We ran r2SCAN on an O vacancy near the interface of SiO2 on the polar faces of 4H-SiC (0.4 Å into the amorphous SiO2 from interface 2, the C face, (000-1), of 4H-SiC against SiO2, total charge +1, reaction: among the atoms of Si-H-C, a step that breaks C-H and forms C-Si and O-H) (remark: one path at one site in one model; a more direct path may be much lower; more than one step, with one saddle converged; the products have a lower arrangement; only H's modes are counted; not checked against measurements) and found that its zero-point energy contribution to the forward reaction barrier for hydrogen (¹H) is -0.134 eV, its zero-point energy correction to the forward activation energy, with deuterium is -0.095 eV, its ΔZPE‡_rev (H) is -0.157 eV, its ZPVE correction to the reverse reaction barrier with D is -0.111 eV, its zero-point vibrational energy (ZPVE) correction to the energy of reaction, with H is 0.023 eV and its ZPE(final state) − ZPE(initial state), D isotope is 0.016 eV.

We ran CCSD(T)//ωB97X-D3(BJ) on the gas-phase dissociative electron attachment e⁻ + GaH2(OH) → GaH(OH)⁻ + H (remark: not checked against measurements) and found that its thermochemical threshold at 0 K is 1.95 eV.

We ran rev-vdW-DF2 on CH3CCHC adsorbed on the Ni/Si-terminated NiSi(111) surface and found that its shortest C–Si bond length between adsorbate and surface is 1.85 Å, its shortest C–Ni bond length between adsorbate and surface is 2.11 Å, its longest C–C bond in the adsorbed species is 1.50 Å and its r(C–H) within the adsorbate is 1.10 Å.

When an interstitial Fe atom (Fe_{i}) in 4H-carborundum in P63mc (polytype: 4H, defect charge: -1, total spin: 1/2, approx. defect point group: C1) is calculated with PBEsol on HSE06 geometries, the N↑ − N↓ summed over all C atoms is 0.25 electrons, the N↑ − N↓ summed over all Fe atoms is 0.67 electrons and the N↑ − N↓ summed over all Si atoms is 0.08 electrons.

When Mg on Si's site next to Sn on Si's site in alpha-quartz SiO2 in P3221 (net spin 1 μB at charge +1 and 0 μB at charge 0) is calculated with DD-r²SCAN (remark: it has rearranged away from the named sites; the same atoms are lower as another defect), the E(+/0) - E_VBM is 3.22 eV and the E_CBM - E(+/0) is 7.36 eV.

We ran CCSD(T)//ωB97X-D3(BJ) on dissociative ionization of gaseous Co(NH2)2 by electron impact to give Co(NH2) + NH2⁺ + 2 e⁻ (remark: not checked against measurements) and found that its thermochemical threshold at 0 K is 14.83 eV.

We ran rev-vdW-DF2//r²SCAN+rVV10 on methanesulfonic acid adsorbed on amorphous Al2O3 surface bearing 7.2 OH groups per nm² (slab cell with a surface area of 1.11 nm²) (remark: not checked against measurements; one patch of a glass that a learned potential made; the slab has a lower form) and found that its adsorption energy for molecular (undissociated) adsorption, negative if favorable is -1.33 eV.

When individual Li atom on a free-standing 1H-WSe2 membrane with a hole of one W atom and the six Se atoms bonded to it is calculated with rev-vdW-DF2 on r²SCAN+rVV10 geometries (remark: the same calculation in r2SCAN+rVV10 missed its lab check; the empty opening is metastable), the binding energy at the most stable site, relative to the free atom (positive = bound) is 3.26 eV, the energy at the top of the pass-through barrier, relative to the atom far from the sheet is -3.14 eV, the energy of the most strongly bound site measured from the adatom state on the pristine sheet is -2.23 eV and the transition-state energy for passing through the sheet, relative to an adatom on the pristine sheet is -2.11 eV.

We ran r²SCAN ΔSCF on r²SCAN+rVV10 geometries on a C atom (in C6H16HfN2; bonded to 3 H and N; C-N 1.47 Å) of the adsorbed product of the step O-H* + O-Hf(NEtMe)3* → (O)2Hf(NEtMe)2* + HNEtMe (earlier: Hf(NEtMe)4 binds at O-H and loses NEtMe as HNEtMe) on HfO2(-111) (monoclinic, hydroxylated, 2.3 terminal OH nm⁻² + 2.3 bridging OH nm⁻²) (surface coverage 0.76 nm⁻²) (remark: its lab check passed, but had no case like this; the product may have lower forms) and found that its C 1s BE (vs. E_vac of the adsorbate-free surface, one-point calibration to experiment) is 289.78 eV.

When Mg substituting for Mo (Mg_{Mo}) in 2H-molybdenum(IV) sulfide is calculated with HSE06, the E(0/−) - E_VBM is 0.20 eV and the E_CBM - E(0/−) is 1.25 eV.

When the gas-phase ligand exchange SiH3N(CH3)2 + AlI3 → SiH3I + Al(N(CH3)2)I2 is calculated with ωB97X-D3(BJ), the molar reaction entropy ΔrS at T = 298 K and p = 1 bar is -9.0 J/(mol K) and the ΣZPE(products) − ΣZPE(reactants) is -0.2 kJ/mol.

When an O atom (bonded to 1 In and 2 Ga; 2.45 Å from the defect) at an O vacancy (charge +2; the missing O was bonded to 2 In and 1 Ga; nearest metals Ga at 2.0 Å, Ga at 2.4 Å, In at 2.4 Å, In at 3.0 Å and Ga at 3.0 Å) in amorphous In-Ga-Zn oxide (In:Ga:Zn = 1:3:2) is calculated with HSE06 on r²SCAN geometries (remark: such values missed their lab check; a learned potential made the glass; includes a lasting rearrangement of the glass), the ¹⁷O quadrupole coupling constant (C_Q) is 5.71 MHz.